formula, space group, case, functional, remark, result
gaseous BeCl, -, name: beryllium monochloride, ωB97M-V//ωB97X-D3(BJ), -, energy of the optimised cation relative to the vertically ionised molecule -0.10 eV; change in anion energy upon geometry optimization from the neutral structure -0.08 eV
"clean C(100)-(2×1) surface of diamond, with symmetric dimers, after uptake of 11.9 H atoms/nm²", -, "removal of one surface atom as CH4(g), 1.01 nm² cell", rev-vdW-DF2//r²SCAN+rVV10, not checked against measurements; an upper bound; r2SCAN+rVV10's magnetism here may be an artefact, "removal energy at the easiest site found, with any ligands taken from the surface 8.75 eV"
"hydroxylated α-cristobalite SiO₂(101) (single silanols, 4.9 OH/nm²)", -, "intact adsorbed (3-aminopropyl)triethoxysilane, coverage 0.61 per nm²", r²SCAN on r²SCAN+rVV10 geometries, -, "vacuum level (VL) shift due to the adsorbate, referenced to the adsorbate-free surface -0.65 eV"
added Ru atom in a-Ta₅₀N₃₂O₁₈, -, "relaxed from the largest voids, mean over sites", PBEsol on r²SCAN geometries, not checked against measurements; a learned potential made the glass; the glass settled further at some sites, solution energy relative to bulk Ru 0.58 eV
free-standing (001) slab of tetragonal (P42/nmc) HfO₂ with 6 cation layers, -, "indexed on a 3.6 × 3.6 × 5.2 Å cell, with 4 H2O taken up on each face per 25 Å² cell", one-shot HSE06 on r²SCAN+rVV10 orbitals and geometries, not checked against measurements, "polymorph energy of the bulk from which the slab was cut, measured from the monoclinic (P21/c) bulk 155.5 meV per cation"
Ti solute atom at the [001] symmetric tilt Σ5 (310) grain boundary in face-centred cubic Ir, -, "most stable site, one solute atom per 0.94 nm²", DFT (r2SCAN), -, closest Ti-Ir separation at the solute atom 2.61 angstrom; Bader charge on the Ti solute atom 1.63 e; Voronoi volume V_V of solute Ti 14.1 Å^3
"In-Ga-Zn oxide (amorphous, 5:1:6 metal atomic ratio)", -, "O atom (bonded to 2 In and 2 Zn; 3.60 Å from the defect) at an O vacancy (charge 0; the missing O was bonded to 3 In; nearest metals In at 1.3 Å, In at 2.2 Å, In at 3.0 Å, Zn at 3.3 Å and In at 3.3 Å)", HSE06 on r²SCAN geometries, such values missed their lab check; a learned potential made the glass; includes a lasting rearrangement of the glass, oxygen-17 quadrupolar coupling C_Q -1.21 MHz
gas-phase dissociative ionization e⁻ + CuCp(NMe3) → CuCp⁺ + NMe3 + 2 e⁻, -, -, ωB97M-V//ωB97X-D3(BJ), not checked against measurements, thermochemical threshold at 0 K 9.03 eV
gas-phase reaction SiHCl₃ + CH₃OH → SiHCl₂OCH₃ + HCl, -, -, CCSD(T)//ωB97X-D3(BJ), -, 298 K reaction enthalpy -29.8 kJ mol⁻¹
gaseous CMe2, -, name: dimethylcarbon, B2GP-PLYP-D3(BJ)//ωB97X-D3(BJ), not checked against measurements, VDE of the anion 0.46 eV
amorphous Si3N4 with 4.3 NH2 and 4.3 NH per nm², -, "RuO4 adsorbed on a full inhibitor layer of pivalic acid (bound by tBuCOOH + NH2* → C5H9O2* + NH3; 3.4 per nm²), 1.16 nm² cell", transition-state theory on r²SCAN+rVV10, not checked against measurements; its electronic state is in doubt; one patch of a glass that a learned potential made; the slab has a lower form; with estimated vibrations, log10(k_des/s⁻¹) for molecular desorption at 150 °C 12.6
low-density amorphous InGaZnO₄ (mass density 4.75 g/cm³) containing an O_i defect, -, "at a site where it rests at charge 0 as a peroxide ion, with O bonded to In at 2.17 Å, In at 2.25 Å, and O bonded to Zn at 2.09 Å, In at 2.16 Å", DFT (r2SCAN), "a learned potential made the glass; not checked against measurements, and a related check on crystals missed; a single hole may be bound too weakly; one site in one model; includes a lasting rearrangement of the glass", (0/-1) thermodynamic transition level below the conduction band edge 0.71 eV; (-1/-2) thermodynamic transition level below the conduction band edge 1.06 eV; (0/-1) thermodynamic transition level above the valence band edge 0.90 eV; (-1/-2) thermodynamic transition level above the valence band edge 0.55 eV
As₂BaCu₂, "I4/mmm, No. 139", r2SCAN structure, LAK + Boltzmann transport with a constant mean free path, the same calculation in r2SCAN missed its lab check, n_H(295 K) from the magnitude of the mean Hall coefficient 5.38 ×10²² cm⁻³; Hall mobility per nm of mean free path at 295 K 0.751 cm2/V·s
one Zn atom on free-standing monolayer h-BN with a six-atom hole (one ring) whose 6 rim atoms each carry one H, -, -, rev-vdW-DF2 on r²SCAN+rVV10 geometries, not checked against measurements, "E_b for penetration through the sheet, from the landing site 1.50 eV"
dissociative attachment process e + MnS₂ → S⁻ + MnS in the gas phase, -, -, PBE0-D3(BJ)//ωB97X-D3(BJ), not checked against measurements, thermochemical threshold at 0 K 0.87 eV
proton bound to O at the 180° domain wall on (100) in tetragonal BaTiO3, -, "with a and b clamped to SrTiO3, charge +1, defect at (0, 0.5, 0.5) of the non-polar parent's cell, one defect per 65 Å² of wall, wall moving held flat", LDA on r²SCAN+rVV10 geometries, not checked against measurements; may not be converged with the cell's length, "domain-wall propagation barrier in the absence of the defect, at equal wall area 0.350 eV"
gas-phase reaction Ti(N(CH3)2)4 + cyclo[NHSiH2NHSiH2] → Ti(cyclo[NSiH2NHSiH2])(N(CH3)2)3 + HN(CH3)2, -, second reactant: a molecular model of a silazane ring of two Si; surface modeled: silicon nitride, PBE0-D3(BJ)//ωB97X-D3(BJ), not checked against measurements; a structure keeps a stray imaginary mode, 298 K reaction enthalpy -28.3 kJ mol⁻¹
"GaN:Zn (P6_3mc, N_Zn = 6.1×10²⁰ cm⁻³, substitutional on 1.39% of the Ga sublattice)", -, "periodic array of neutral dopants, at the undoped r2SCAN lattice, no spin-orbit coupling", LAK on r²SCAN geometries, the same calculation in HSE06 missed its lab check, calculated change in the gap between the host-like VBM and CBM on doping -0.066 eV
the reactant complex of the gas-phase ligand exchange NbBr5 + Al(C2H5)3 → Nb(C2H5)Br4 + Al(C2H5)2Br, -, singlet, ωB97X-D3(BJ), -, aluminum–bromine distance for the bond that the reaction forms 2.66 angstrom; aluminum-bromine bond order from Mayer analysis for the bond that the reaction forms 0.35
Ru(0001) surface with a 1/4 ML p(2×2) oxygen adlayer in hcp hollow sites, -, "N atom (bonded to H and 2 C) of intact adsorbed imidazole, coverage 0.99 per nm²", r²SCAN ΔSCF on r²SCAN+rVV10 geometries, not checked against measurements, "initial-state part of the N 1s shift (relative to N bonded to H and 2 C in gaseous imidazole, after adding the adsorbate-free surface's work function) 1.92 eV"
2H-MoSe₂, -, La substitutional on Mo, r²SCAN+rVV10, the spin is unsure, La local moment for q = -2 (PAW sphere) 0.03 μB
a-In-Zn-O (In:Zn = 1:5) containing an O_i defect, -, "at a site where it rests at charge 0 as a peroxide ion, with O bonded to Zn at 1.99 Å, Zn at 2.01 Å, Zn at 2.30 Å, and O bonded to Zn at 1.96 Å, Zn at 2.05 Å", DFT (r2SCAN), "a learned potential made the glass; not checked against measurements, and a related check on crystals missed; one site in one model; in a larger cell the conduction band may take its electrons", (0/-2) thermodynamic transition level above the valence band edge 0.64 eV
Ga₂O₃ in the amorphous phase, -, "Ga atom (bonded to 5 O; to 4 O without the defect; 3.63 Å from the defect) at an O vacancy (charge +2; the missing O was bonded to 3 Ga; nearest metals Ga at 2.4 Å, Ga at 2.5 Å, Ga at 2.6 Å, Ga at 3.5 Å and Ga at 3.5 Å)", DFT (r2SCAN), such values missed their lab check; a learned potential made the glass; includes a lasting rearrangement of the glass, ⁷¹Ga C_Q -14.2 MHz; EFG tensor asymmetry 0.26
β-ZrF₄(100) with one added ZrF₄ unit, -, "added Zr atom (originally bonded to 6 F) carrying 1 C2H5 (the surface has 1 F fewer), 1.54 nm² cell", r²SCAN+rVV10, -, "Bader atomic charge of Zr 2.60 e; sum of the Bader charges of the ligands -0.32 e; Zr atom outward displacement 0.03 angstrom; shortest Zr-surface bond distance, d_min 2.08 angstrom; number of remaining Zr–surface bonds 4"
dissociation of adsorbed CCCC into adsorbed CCC and adsorbed C on the Si-terminated (112) surface of tetragonal WSi₂, -, -, rev-vdW-DF2, "this method missed its lab check; the surface itself rearranges; the barrier may be too low, as DFT didn't follow the whole path; the barrier may be far too high, as the path may not begin at the reactant's lowest pose", "intrinsic activation energy of the surface step, from the adsorbed reactant 1.62 eV"
the gas-phase dissociative electron attachment e⁻ + InF(NH2)2 → InF(NH2)⁻ + NH2, -, -, PBE0-D3(BJ)//ωB97X-D3(BJ), not checked against measurements, thermochemical threshold at 0 K 0.55 eV
gas-phase dissociation AsH(NMe2) → AsH + NMe2, -, -, PBE0-D3(BJ)//ωB97X-D3(BJ), not checked against measurements, bond dissociation energy D_0 2.32 eV
zinc-blende Si₀.₅Ge₀.₅, "F4̄3m, No. 216", "F interstitial, an ordered alloy, net spin 0 μB at charge +1 and 1 μB at charge 0", DD-r²SCAN, the same atoms are lower as another defect; one charge is never the lowest (negative U), (+1/0) thermodynamic transition level above the valence band edge 0.78 eV; (+1/0) thermodynamic transition level below the conduction band edge 0.32 eV
an extra K atom in amorphous ZrSiO4, -, "charge +1, mean over cells", DFT (r2SCAN), a learned potential made the glass, "q_Bader(K) at the starting point of migration 0.89 e; net magnetic moment (spin) before the hop 0 μB; nearest-neighbour distance of K in the initial state of migration 2.62 angstrom; deformation energy of the glass, initial site of the hop 0.29 eV"
Si substituting for Cu at the (112)[11̄0] symmetric tilt grain boundary in θ-CuAl₂, -, 1.21 solute atoms per nm², DFT (r2SCAN), may include another fault beside the boundary; a lower structure may exist; the solute's site lies off the boundary plane, nearest-neighbour Si–Cu spacing (minimum) 2.37 angstrom; nearest-neighbour Si–Al spacing (minimum) 2.55 angstrom; expansion normal to the boundary relative to the clean boundary 0.06 angstrom
amorphous In-Ga-Zn oxide (In:Ga:Zn = 2:1:1), -, "O atom (neighbours Ga at 1.84 Å (which has 3 O), In at 2.13 Å (6 O), In at 2.15 Å (6 O); 3.07 Å from the defect) at an O vacancy (charge 0; the missing O was bonded to 1 In, 1 Ga and 1 Zn; nearest metals Zn at 1.5 Å, Ga at 1.7 Å, In at 2.1 Å, Ga at 2.9 Å and Zn at 3.5 Å)", LAK ΔSCF on r²SCAN geometries, not checked against measurements; a learned potential made the glass, O 1s BE shift vs. mean O BE of the defect-free film -0.26 eV
gaseous Ru(PMe3), -, name: (trimethylphosphine)ruthenium, ωB97M-V//ωB97X-D3(BJ), "the singlet is spin-contaminated, so the true gap is probably about twice this", ΔE_elec(singlet − triplet) 0.32 eV